| Compound | Symmetry | System | Theory | Cell volume per atom [Å^3/atom] |
|---|---|---|---|---|
| Ga3InSe3Te | P3m1 | +0.75% equibiaxial strain in (0001) | r2SCAN+rVV10 | 27.5 |